r2SCAN+U+rVV10 gives ZnCo(TeO3)Br2 [Pccn] a ΔH_f of -1.2 eV per atom. DFT (r2SCAN) predicts that Ti3As (titanium arsenide) [I-4] has a ΔH_f of -0.7 eV per atom. r2SCAN+rVV10 predicts that Au3Bi2Sb (gold bismuth antimonide) [Cmcm] has a ΔH_f of 0.0 eV per atom. DFT (r2SCAN) gives Fe3Co intermetallic [Immm] a ΔH_f of -0.1 eV per atom. r2SCAN+U gives MnFeF5 (manganese iron fluoride) [C2/c] a ΔH_f of -2.8 eV per atom. r2SCAN+rVV10 gives C17H18N2S2 [P-1] a ΔH_f of 0.0 eV per atom. DFT (r2SCAN) gives Zn3Al2 intermetallic [R-3m] a ΔH_f of 0.0 eV per atom. DFT (r2SCAN) predicts that LaMgGe (lanthanum magnesium germanide) [P4/nmm] has a ΔH_f of -0.7 eV per atom.